Computed values

- acetylacetone (enol) adsorbed on GaN(0001), with three Cl for every four top Ga atoms, coverage 0.95 per nm², intact: r2SCAN+rVV10 (remark: the slab has an unscreened polarization field) net Bader charge on the adsorbate 0.00 e, vacuum level shift on adsorption -0.18 eV